DFT results

- C$_2$H$_4$_ads on ruthenium (10-15): detailed balance with unit sticking on rev-vdW-DF2 (remark: this method missed its lab check on binding energies) log10(k$_{des}$/s⁻¹) at 200 °C -2.2, log10(k$_{des}$/s⁻¹) at 300 °C 1.0, log10(k$_{des}$/s⁻¹) at 400 °C 3.3
- a free-standing (011) film of 8 cation layers cut from monoclinic (P21/c) Hf0.5Zr0.5O2, Hf and Zr in alternate planes, with 5 H2O taken up on each face per 38 Å² cell: r²SCAN+rVV10 (remark: the same calculation in HSE06 missed its lab check; some molecules are loosely bound and turn easily; sensitive to the arrangement of H; the k-mesh can miss a band edge) depth of the bulk valence band maximum below the average of the two surface vacuum levels 5.81 eV
- FeH(CO)$_3$⁻ formation through loss of neutral CO in DEA to gaseous FeH(CO)$_4$: ωB97M-V//ωB97X-D3(BJ) (remark: not checked against measurements; the double hybrid and the other functionals disagree; a ground state's spin is unsure) 0 K thermochemical limit for the reaction -0.35 eV
- the gas-phase dissociative electron attachment e⁻ + RhS → Rh + S⁻: B2GP-PLYP-D3(BJ)//ωB97X-D3(BJ) (remark: not checked against measurements; a ground state's spin is unsure; an atom's spin-orbit lowering may be too small) 0 K thermochemical limit for the reaction 1.72 eV
- initially bare RuAl(110), after adsorbing 4.0 H per nm², 1.00 nm² cell: r²SCAN+rVV10 (remark: from a provisional projection; r2SCAN+rVV10's magnetism here may be an artefact) ICOHP_avg,before of retained Ru–Al back bonds for surface Ru that ends up bonded to 1 added H -1.94 eV, back-bond strength as mean ICOHP after modification, intact Ru–Al bonds of surface Ru bonded to 1 added H -1.86 eV
- surface-chlorinated monoclinic HfO$_2$(-111) (Cl coverage: 9.2 atoms/nm²), reaction Hf(acac)3* + Cl* + Hacac(g) → Hf(acac)4* + HCl(g) at a top Hf atom (originally bonded to 4 O and 3 Cl), lateral cell area of 1.31 nm²: r²SCAN+rVV10 (remark: not checked against measurements; a state may be metastable; crowded by its periodic images; includes the strain of a crowded layer; may include a rearrangement of the surface) ΔE$_{uptake}$ of the ligand 0.17 eV
- a-Mo$_{35}$Al$_{65}$, quenched from the melt: LDA on PBEsol geometries (remark: a learned potential made the glass) density of states at the Fermi energy N(E$_F$) 0.49 states/(eV atom)
- zinc-blende InP (F-43m), Sb on In's site, charge +2, no free-carrier scattering, 1e20 defects/cm³, 300 K, relaxation-time approximation: HSE06 (partly with r²SCAN force constants) + T-matrix and Boltzmann transport (remark: the same calculation in r2SCAN missed its lab check on dopants that give free carriers; the defect's scattering is probably a little low) phonon frequency f_50 at 50% of the accumulated κ$_{ph}$ 1.4 THz, phonon mean free path Λ corresponding to a normalized cumulative thermal conductivity of 50% 710 nm
- V_O with 2 added H near the a-HfO$_2$/a-InGa$_3$Zn$_2$O$_8$ interface, 1.0 Å into the a-HfO$_2$ from interface 1: hybrid DFT (HSE06) (remark: one site in one model) total spin magnetic moment (q = 0) 0.00 Bohr magnetons
- alpha-gallium nitride, migration of the B interstitial, path: the lowest for long-range travel within one plane, charge +1: hybrid DFT (HSE06) (remark: not checked against measurements) migration barrier 1.35 eV
- Co(CH$_3$C(O)CHC(CH$_2$)O) adsorbed at the Co/Si-terminated (100) face of CoSi: rev-vdW-DF2 maximum C-O bond length within the adsorbate 1.28 angstrom
- IGZO (No. 10), complex of a H interstitial defect and a native O interstitial, Ga and Zn arranged in rows, -1 charge state, slightly distorted from Cs to C1 symmetry: DFT (r2SCAN) (remark: the defect has a further local mode, which wasn't calculated) H...O separation between the hydrogen of the defect and the closest acceptor it points towards 1.988 angstrom, O–H bond length at the defect 0.960 angstrom, net integrated spin magnetization 0 Bohr magnetons